{"formula": "Ba2NiGa", "sg": "R3m", "xc": "r2SCAN+rVV10, with independent particles", "film's extinction coefficient k at 193 nm": 1.23, "film's refractive index n at 193 nm": 1.23}
{"formula": "Ba3CaIr2O9", "sg": "P-3m1", "xc": "r2SCAN, with independent particles", "film's extinction coefficient k at 193 nm": 0.95, "film's refractive index n at 193 nm": 2.86}